Computed values

Crystal; Symmetry; Method; Result
Fr2MnTe2; Ibam; r²SCAN+rVV10 shifted to the HSE06 gap; "refractive index at 589 nm (along a) 2.29; refractive index at 589 nm (along b) 2.31; refractive index at 589 nm (along c) 2.46"
Na3LiZr2O6; C2/m; r²SCAN shifted to the HSE06 gap; "refractive index at 589 nm (perpendicular to the ab plane) 1.81; refractive index at 589 nm (along b) 1.89; refractive index at 589 nm (along a) 1.89"
PbCrNbO₆; P-31c; r²SCAN+U shifted to the HSE06 gap; "refractive index at 589 nm (across c) 2.90; refractive index at 589 nm (along c) 2.92"
C₃₄H₃₀N₂NiO₁₂; P-1; r²SCAN+rVV10 shifted to the HSE06 gap; "refractive index at 589 nm (at 45° from c) 1.69; refractive index at 589 nm (at 25° from b) 1.87; refractive index at 589 nm (at 24° from a) 1.96"
C₁₄H₁₀MnN₆O₄; Cc; r²SCAN+rVV10 shifted to the HSE06 gap; "refractive index at 589 nm (at 20° from a) 1.65; refractive index at 589 nm (along b) 1.67; refractive index at 589 nm (at 39° from c) 1.79"
Cs₂LiPO₄; Cmc2₁; r²SCAN shifted to the HSE06 gap; "refractive index at 589 nm (along a) 1.66; refractive index at 589 nm (along b) 1.65; refractive index at 589 nm (along c) 1.65"
Na₂AgInBr₆; R3; r²SCAN+rVV10 shifted to the HSE06 gap; "refractive index at 589 nm (across c) 2.03; refractive index at 589 nm (along c) 2.06"
C₉H₁₂N₄O; P-1; r²SCAN+rVV10 shifted to the HSE06 gap; "refractive index at 589 nm (at 19° from c) 1.55; refractive index at 589 nm (at 20° from b) 1.82; refractive index at 589 nm (nearly perpendicular to the bc plane) 1.90"
Li₃Y₂AcS₆; C2/m; r²SCAN shifted to the HSE06 gap; "refractive index at 589 nm (nearly perpendicular to the ab plane) 2.31; refractive index at 589 nm (at 3° from a) 2.41; refractive index at 589 nm (along b) 2.41"
Li₂CuHfO₄; I-4m2; r²SCAN shifted to the HSE06 gap; "refractive index at 589 nm (across c) 2.45; refractive index at 589 nm (along c) 1.94"
CsCdNpS₃; Cmcm; r²SCAN+rVV10 shifted to the HSE06 gap; "refractive index at 589 nm (along a) 2.43; refractive index at 589 nm (along b) 2.17; refractive index at 589 nm (along c) 2.41"
Mn₇(PO₄)₆; P-1; r²SCAN+U shifted to the HSE06 gap; "refractive index at 589 nm (at 39° from b) 1.81; refractive index at 589 nm (at 26° from a) 2.10; refractive index at 589 nm (at 20° from c) 2.43"